DFT results

With HSE06+D3, we obtain for TaAt4 (space group C2/m) a lattice constant a of 13.88 Å, a lattice constant b of 7.849 Å, a lattice constant c of 9.714 Å and a β of the conventional cell of 130.7 °. Calculations on the Ti-Ta-Ru-Co compound Ti<sub>3</sub>Ta<sub>2</sub>Ru<sub>4</sub>Co (space group P4mm) with r2SCAN meta-GGA yield a lattice constant a of 3.056 Å, a lattice constant c of 15.67 Å, a density of 11.00 g/cm³, a mean distance to the nearest neighbour of 2.654 Å and a shortest distance between two atoms of 2.587 Å.